gaseous CoH(CO)4, name: tetracarbonylhydridocobalt by ωB97X-D3(BJ) -> Co-H distance 1.470 Å, shortest Co-C distance (center to ligand) 1.797 Å, longest Co-C distance (center to ligand) 1.809 Å, smallest C-Co-C angle 99 degrees, largest C-Co-C angle 118 degrees, smallest C-Co-H angle 81 degrees
gaseous CoH(CO)⁻, doublet, anion of: carbonylhydridocobalt by ωB97X-D3(BJ) -> Co-H distance 1.641 Å, Co-C distance 1.701 Å, C-Co-H angle 180 degrees